Calculated properties

compound & symmetry & system & theory & remark & result \\
\hline
non-crystalline HfO2 with 6.7 surface OH groups per square nanometer & - & reaction [C4H9O3P]H* + MoO2Cl2 → [C4H9O3P]MoO2Cl* + HCl at a full inhibitor layer of butylphosphonic acid (bound by BuPO3H2 + OH* → PC4H10O3* + H2O; 3.3 per nm²), 1.19 nm² cell, gas at 10 Pa & transition-state theory on ωB97M-V//r²SCAN+rVV10 & not checked against measurements; an unconfirmed saddle; one patch of a glass that a learned potential made; the separated products may be too high; with estimated vibrations & log10(net TOF / s⁻¹) at 250 °C, without competing reactions -0.1; log10(net TOF / s⁻¹) at 400 °C, without competing reactions -0.2; log10(net TOF / s⁻¹) at 550 °C, without competing reactions -0.3 \\
lanthanum and niobium co-doped tetragonal-phase HfO2 (P42/nmc), at 6.25% and 6.25% of cation sites, respectively & - & clamped to the polar phase's (001) plane at -2% biaxial strain, in its own lowest orientation, one quasi-random Hf28La2Nb2O64 cell & r²SCAN+rVV10 & this method missed its lab check; the tetragonal cell is distorted, and is tetragonal only on average & direction-averaged clamped-strain static permittivity 32.0; static εzz at fixed strain (z along both the film normal and the fourfold axis) 19.1; smallest eigenvalue of the static εr tensor at zero strain change 18.9; middle eigenvalue of the static dielectric tensor at fixed strain 35.6; largest principal static dielectric constant at fixed strain 41.6 \\
4H-SiC & P63mc, no. 186 & Fe substitutional on C, on the 2a site with 4 Si neighbours at a mean 1.89 Å & DD-RSH-CAM & - & shortest Fe–C bond length, q = +3 2.10 angstrom; off-centre displacement of the Fe atom at charge +3 1.39 angstrom; shortest Fe–Si bond length, q = +2 2.19 angstrom; off-centre displacement of the Fe atom at charge +2 0.98 angstrom; shortest Fe–Si bond length, q = +1 2.12 angstrom; off-centre displacement of the Fe atom at charge +1 1.02 angstrom \\
Cu & Fm-3m & Cd on Cu's site & PBEsol & this method missed its lab check & trace of the relaxation volume tensor 8.1 Å^3; dE_f/dε for biaxial strain in the (111) plane, tension positive -108 meV/%; formation energy change per unit tensile strain under [100] uniaxial stress -15 meV/% \\
CH3* + NH* formation from CH3NH* on the (210) plane of TiSi with a terminating Si layer (unit cell edges b < c < a) & - & - & rev-vdW-DF2 & - & length of the breaking C-N bond in the transition state 1.99 angstrom; absolute value of the transition-state imaginary frequency, frozen slab 623 cm-1; q_Bader(ads) at the TS -1.09 e; zero-point vibrational energy correction to the forward reaction barrier -0.15 eV \\
reaction of the ZrO2 model cluster Zr(OH)3-OZr(OH)3 with two molecules of HF in water that breaks the Zr–O bond & - & 3 further explicit waters, etchant at 1 mol/L, its parts already together, a path on which the metal first binds the new group & ωB97M-V/C-PCM//B3LYP-D4 & this method missed its lab check; the metal has fewer neighbors than in many solids, so may react far more easily than its film; the metal may hold too few waters; ωB97M-V's barriers on metals are below measured ones; forms with a further bridge, which can be much lower, were left out & overall free-energy barrier ΔG‡ (25 °C, largest climb from the reactants or any earlier minimum) 68.2 kJ mol⁻¹; log10(k_Eyring/s⁻¹) per bond at 25 °C with 1 mol/L pre-associated etchant 0.8 \\
chlorine-passivated Si(100)-2×1 surface with a single Cl on every dimer atom & - & Si atom (in H2ISi; bonded to 2 H and I, and to Cl of the surface) of reacted SiH2I2 (split into ClH2ISi (with Cl from the slab, with no bond to the surface) and I (on Si)), coverage 0.85 per nm² & r²SCAN ΔSCF on r²SCAN+rVV10 geometries & not checked against measurements; other products may be lower & Si 2p3/2 core-level shift relative to Si bonded to 2 H and 2 I in gas-phase SiH2I2 -0.45 eV; ΔEB(Si 2p3/2), initial-state part (vs. Si bound to 2 H and 2 I in gas-phase SiH2I2) 0.30 eV; Si 2p3/2 XPS shift, final-state part (ref. Si bonded to 2 H and 2 I in SiH2I2 gas) -0.75 eV \\
dissociation of adsorbed N2H4 into 2 adsorbed NH2 on Ru(0001) at a Cp precoverage of 1.3 nm⁻² & - & 1.59 nm² cell & rev-vdW-DF2 & this method missed its lab check on clean surfaces' barriers; any barrier to entering the layer is left out & transition-state energy relative to the gas-phase reactant -1.14 eV \\
alpha-quartz SiO2 & P3221, no. 154 & Gd substitutional on Si & DD-RSH-CAM & - & shortest Gd–O bond length, q = -1 2.09 angstrom; off-centre displacement of the Gd atom at charge -1 0.30 angstrom \\
clean Si(001)-2×1, with its top layer of Ge & - & reaction In (adatom) + Ge (top layer) → In (top layer) + Ge (adatom) (incorporation of an adatom), 2.36 nm² cell & r²SCAN+rVV10 & not checked against measurements & incorporation energy ΔE (exothermic negative) 0.66 eV \\
HfCp(NMe2)3 adsorbed on bare α-MoO3(010) & - & coverage 0.77 per nm², intact & r²SCAN+rVV10 & the gap nearly closes, so it's sensitive to the cell and method & net atoms-in-molecules (Bader) charge on the adsorbate 0.97 e; ΔE_vac on adsorption -2.21 eV; unsigned net spin moment of the adsorbate by Hirshfeld population analysis 0.99 Bohr magnetons \\
(Zn, Si)-codoped w-AlN with Zn on 25% and Si on 25% of cation sites & - & stress-free, one quasi-random Al24Zn12Si12N48 cell & r²SCAN+rVV10 & - & volume per cation 20.76 Å^3; c/a lattice parameter ratio 1.617; mean wurtzite u value 0.3780 \\
process H2O + Ge(GeH3)3(OGeH3) → GeH3(OH) + Ge(OH)(GeH3)3 in the aqueous phase & - & undissociated molecules at 1 mol/L in pure water, no explicit solvent & r²SCAN-D4/SMD//B3LYP-D4 & checked against only a few measurements & G(products) − G(reactants) at 25 °C -5.6 kJ mol⁻¹ \\
monoclinic Ga2O3 & - & Mn substitutional on Ga, charge +1, spin 3/2, on the Ga site with 6 O at a mean 2.00 Å, about Cs symmetry, nucleus: O with 2 Ga at 1.87 Å and 1 Mn at 1.89 Å, 1.89 Å from the atom with the most spin & HSE06 & - & ¹⁷O A-tensor eigenvalue of smallest magnitude 1.22 MHz; principal component of A(¹⁷O) with the second-largest magnitude -4.18 MHz; oxygen-17 hyperfine interaction tensor eigenvalue farthest from zero 6.84 MHz; core correction A1c to the ¹⁷O Fermi-contact hyperfine coupling 0.62 MHz \\
Rh & Fm-3m & Ir migration by the vacancy mechanism, on Rh's site, paired with a vacancy of Rh & PBEsol on r²SCAN geometries & the same calculation in r2SCAN missed its lab check on differences between solutes & Ea for diffusion, equilibrium cv 4.61 eV; activation energy for diffusion with a frozen-in vacancy concentration 2.44 eV \\
amorphous In-Ga-Zn oxide (In:Ga:Zn = 5:1:6) & - & In atom (bonded to 5 O; 2.71 Å from the defect) at an O vacancy (charge 0; the missing O was bonded to 1 In, 1 Ga and 1 Zn; nearest metals Zn at 1.5 Å, Ga at 1.7 Å, In at 2.7 Å, Zn at 3.2 Å and Zn at 3.4 Å) & HSE06 on r²SCAN geometries & such values missed their lab check, which had only other elements; a learned potential made the glass; it may ionize in a larger cell & ¹¹⁵In NQCC (C_Q) 264 MHz \\
P on S's site in free-standing monolayer 2H-WS2 & - & - & HSE06 & such sites, shapes and spins missed their lab check & total spin magnetization for charge state -1 0.0 Bohr magnetons; nearest-neighbor P–W distance in charge state -1 2.44 angstrom; atomic charge of P by Bader partitioning, total charge -1 -0.55 e \\
gas-phase dissociation ZrCl3(OSiMe3)⁺ → ZrCl2(OSiMe3) + Cl⁺ & - & - & ωB97M-V//ωB97X-D3(BJ) & not checked against measurements & energy change on dissociation at 0 K 8.39 eV \\
MoCl5 adsorbed on the hydroxylated (10-10) surface of wurtzite ZnO carrying 3.0 terminal OH, 3.0 bridging OH and 3.0 H2O per nm² & - & coverage 0.75 per nm², intact & r²SCAN+rVV10 in VASP & not checked against measurements; at best metastable, as a reacted form is lower in r2SCAN+rVV10; a bond of the surface opens & adsorption energy (negative if bound) -2.91 eV \\
gas-phase dissociative electron attachment e⁻ + BCl2(SMe) → BCl(SMe) + Cl⁻ & - & - & PBE0-D3(BJ)//ωB97X-D3(BJ) & not checked against measurements & reaction threshold energy from thermochemistry at 0 K 1.46 eV \\
a-InGaZnO4 cooled at a rate of 3 × 10¹² K/s & - & Ga atom (neighbours O at 1.78, 1.80 and 1.81 Å; nearest metal Ga at 2.58 Å; 1.83 Å from the defect) at an O vacancy (charge +1; the missing O was bonded to 3 Ga; nearest metals Ga at 1.8 Å, Ga at 2.0 Å, Ga at 2.4 Å, Ga at 2.8 Å and Zn at 3.4 Å) & LAK on r²SCAN geometries & a learned potential made the glass; this form is never the stable one in HSE06 & local s spin magnetization inside the PAW sphere 0.009 electrons; p contribution to the atom's net spin in its projector augmented-wave (PAW) sphere 0.054 electrons; d-orbital spin population in the atom's PAW sphere 0.027 electrons \\
bond-breaking step BF2* → BF* + F* on boron-precovered molybdenum (321), 23.4 B nm⁻² & - & 1.11 nm² cell & rev-vdW-DF2 & not checked against measurements; the surface itself rearranges; the layer rearranges into a lower form than its reference; the layer has a lower arrangement that the search missed & energy of reaction with all species adsorbed separately 0.11 eV \\
InN & P63mc, no. 186 & 90° basal-plane Shockley partial, Burgers vector 1/3⟨1-100⟩, line along ⟨11-20⟩, glide plane (0001), core structure: glide set, with the double-period reconstruction, dipole array with cores 17 Å apart & r²SCAN & not checked against measurements; the cell has little or no gap, so it may not be converged & smallest In-N bond distance at the N core of the dislocation 2.11 angstrom; maximum In–N bond length at the N core 2.43 angstrom; shortest N–N bond in the N dislocation core 1.52 angstrom; maximum N–N bond length at the N core 1.54 angstrom \\
dissociative attachment process e + Si(CF3)Cl3 → Cl + Si(CF3)Cl2⁻ in the gas phase & - & - & ωB97M-V//ωB97X-D3(BJ) & not checked against measurements & reaction threshold energy from thermochemistry at 0 K 1.65 eV \\